First-principles data

At the HSE06 ΔSCF on r2SCAN+rVV10 geometries level, a Si atom (bonded to 3 Cl and Si, and to Ge of the surface) of intact adsorbed Si2Cl6 on uncovered (100) face of Si₀.₅Ge₀.₅, reconstructed into asymmetric dimers with primitive (2×2) periodicity (adsorbed at a surface density of 0.82 × 10¹⁴ per cm²) (remark: its lab check passed, but had no case like this; one random arrangement of the alloy; at best metastable, as a reacted form is lower) shows an EB(Si 2p3/2) (adsorbate-free surface E_vac = 0, calibrated to one experimental line) of 106.80 eV and a silicon 2p3/2 core-electron binding energy shift (ΔCEBE) from the same level in the substrate of 2.58 eV.
At the r2SCAN ΔSCF on r2SCAN+rVV10 geometries level, a surface Si atom (bonded to 3 N, and to C of the adsorbate; 0.5 Å above the adsorbate-free surface's top heavy atom) beside reacted ZnEt2 (split into C2H5Zn (on N) and C2H5 (on Si)) on bare (10-10)-oriented β-Si₃N₄ surface (adsorbed at a surface density of 0.76 × 10¹⁴ per cm²) (remark: its lab check passed, but had no case like this; other products may be lower) shows an EB(Si 2p3/2) (adsorbate-free surface E_vac = 0, calibrated to one experimental line) of 107.17 eV, a silicon 2p3/2 core-electron binding energy shift (ΔCEBE) from the same level in the substrate of -0.22 eV, an initial-state component of the Si 2p3/2 binding energy shift with respect to the substrate line of -0.36 eV and a final-state component of the Si 2p3/2 CLS (referenced to the substrate line) of 0.14 eV.
At the HSE06 ΔSCF on r2SCAN+rVV10 geometries level, a surface Si atom (bonded to 3 Si, and to Si of the adsorbate; 1.9 Å below the adsorbate-free surface's top heavy atom) beside reacted SiCl2 (turned into Cl3Si (with Cl from the slab, on Si)) on chlorine-passivated Si(100)-2×1 surface with a single Cl on every dimer atom (adsorbed at a surface density of 0.85 × 10¹⁴ per cm²) (remark: its lab check passed, but had no case like this; other products may be lower) shows an EB(Si 2p3/2) (adsorbate-free surface E_vac = 0, calibrated to one experimental line) of 105.24 eV and a silicon 2p3/2 core-electron binding energy shift (ΔCEBE) from the same level in the substrate of 0.16 eV.
At the PBEsol ΔSCF on r2SCAN+rVV10 geometries level, a Si atom (bonded to 2 H and I, and to O of the surface) of intact adsorbed SiH2I2 on clean monoclinic ZrO₂(-111) slab (adsorbed at a surface density of 0.75 × 10¹⁴ per cm²) (remark: its lab check passed, but had no case like this; partly dissociated, with a bond stretched by over 18%; at best metastable, as a reacted form is lower) shows an EB(Si 2p3/2) (adsorbate-free surface E_vac = 0, calibrated to one experimental line) of 106.63 eV.
At the HSE06 ΔSCF on r2SCAN+rVV10 geometries level, a Si atom (in C4H12NOSi; bonded to H, O and N, and to O of the surface) of the adsorbed product of the step O-SiH2(NHtBu)* + OH → O-SiH(NHtBu)(OH)* + H (earlier: SiH2(NHtBu)2 binds at O-H and loses NHtBu as tBuNH2) on (101) surface of α-cristobalite SiO₂ with a single-silanol density of 4.9 nm⁻² (adsorbed at a surface density of 0.61 × 10¹⁴ per cm²) (remark: its lab check passed, but had no case like this; the product may have lower forms) shows an EB(Si 2p3/2) (adsorbate-free surface E_vac = 0, calibrated to one experimental line) of 107.74 eV and a silicon 2p3/2 core-electron binding energy shift (ΔCEBE) from the same level in the substrate of -0.95 eV.
At the r2SCAN ΔSCF on r2SCAN+rVV10 geometries level, a Si atom (bonded to O and 3 C) of intact adsorbed SiMe3(OH) on surface-hydroxylated m-HfO₂(-111) (2.3 OH_t and 2.3 OH_br per nm²) (adsorbed at a surface density of 0.76 × 10¹⁴ per cm²) (remark: its lab check passed, but had no case like this) shows an EB(Si 2p3/2) (adsorbate-free surface E_vac = 0, calibrated to one experimental line) of 106.20 eV.
According to r2SCAN ΔSCF on r2SCAN+rVV10 geometries, a surface Si atom (bonded to 6 Ni, and to Nb of the adsorbate; 1.5 Å below the adsorbate-free surface's top heavy atom) beside reacted NbCl5 (split into Cl3Nb (on Ni and Si), Cl (on Si) and Cl (on Ni and Si)) on bare NiSi(010), in the setting Pnma, whose b is the shortest axis (coverage 0.89 per nm²) (remark: its lab check passed, but had no case like this; the thin slab distorts; the surface is metastable, as it has a lower form; other products may be lower) has an EB(Si 2p3/2) (EF = 0, calibrated to one experimental line) of 99.28 eV, a silicon 2p3/2 core-electron binding energy shift (ΔCEBE) from the same level in the substrate of -0.28 eV, an initial-state component of the Si 2p3/2 binding energy shift with respect to the substrate line of -0.30 eV and a final-state component of the Si 2p3/2 CLS (referenced to the substrate line) of 0.02 eV.